Formula; Symmetry; System; Method; Calculated energy band gap [eV]
Mn6Te5S; R3, rhombohedral; -0.8% uniaxial strain along [11-20]; HSE06; 1.6